RbSbS2 in P-1, As substituting for S (site 4 of 4), 1 in 16 by vdW-DF2 (remark: doubtful) -> calculated max. energy gap near EF 1.064 eV